PET-OMAD-S (machine-learned potential) gives Ge on the Ga site (Ge_Ga) (10-fold site) in tetragonal BaZn2Ga6 (P4/mmm, No. 123) (1 in 24) an energy of substitution of 0.31 eV.
r²SCAN gives Cd on the Ag site (Cd_Ag) (site 2 of 2) in tetragonal Ag3SnSe4 (I-42m, No. 121) (1 in 12) an energy of substitution of -1.53 eV.
PET-OMat-S (machine-learned potential) gives P substituting for Se in In2TeSe (R-3m) (1 in 7) an energy of substitution of 0.75 eV.
OFR2 gives Co on the Sn site (Co_Sn) in chalcopyrite zinc tin arsenide (1 in 10) (remark: doubtful: it includes the strain energy of another functional's geometry) an energy of substitution of 1.39 eV.
r²SCAN predicts that Si on the Al site (Si_Al) (next to 6 Al, 3 Co, 4 Ir and 1 Pt) in triclinic Ir2Co2PtAl5 (P-1, No. 2) (1 in 15) has an energy of substitution of 0.73 eV.
r²SCAN predicts that O on the N site (O_N) in hexagonal Zr3InN2 (P63/mmc, No. 194) (1 in 12) has an energy of substitution of -1.54 eV.
GGA-PBEsol gives Au on the Zn site (Au_Zn) in kesterite copper zinc germanium sulfide (1 in 4) an energy of substitution of 1.95 eV.
r²SCAN predicts that Hg on the Zn site (Hg_Zn) (site 3 of 3) in monoclinic MgCd2Zn3Te6 (Pm, No. 6) (1 in 12) has an energy of substitution of 0.64 eV.
GGA-PBEsol predicts that Cr on the Ti site (Cr_Ti) in tetragonal TiAlN (I-4m2, No. 119) (1 in 10) has an energy of substitution of 1.19 eV.
rVV10 gives Al on the Sb site (Al_Sb) (3-fold site) in monoclinic Sb2AsS2 (C2/m, No. 12) (1 in 12) an energy of substitution of -0.12 eV.
r²SCAN predicts that F on the C site (F_C) in tetragonal CrHfCN (P4/mmm, No. 123) (1 in 8) (remark: doubtful: it includes the strain energy of another functional's geometry) has an energy of substitution of -2.67 eV.
PBEsol+D3(BJ) gives Hg substituting for Al in In3AlPAs3 (Pmm2) (1 in 4) (remark: doubtful: it includes the strain energy of another functional's geometry) an energy of substitution of 1.56 eV.